DFT results

ligand-exchange equilibrium [Sn(H₂O)₅]²⁺ + C₃H₄N₂ ⇌ [Sn(C₃H₄N₂)(H₂O)₃]²⁺ + 2 H₂O in water, ligand, in any protonation state: pyrazole
functional: ωB97M-V/SMD//B3LYP-D4 with no outer waters
remark: this method missed its lab check; the method's mean absolute error on like measurements is 8.1 log units
base-10 logarithm of the binding constant K at 25 °C: 2.0
standard Gibbs energy of reaction (ΔrG°) at 25 °C: -11.2 kJ/mol

amorphous indium gallium oxide with an atomic In:Ga ratio of 1:2, O atom (bonded to 3 Ga; 3.77 Å from the defect) at interstitial H (charge -1; as H on metal; nearest metals In at 1.9 Å, In at 1.9 Å, Ga at 2.7 Å, Ga at 2.8 Å and Ga at 3.3 Å)
functional: HSE06 on r2SCAN geometries
remark: such values missed their lab check; a learned potential made the glass; usually not the lowest form at this charge
¹⁷O quadrupolar coupling constant C_Q: 4.98 MHz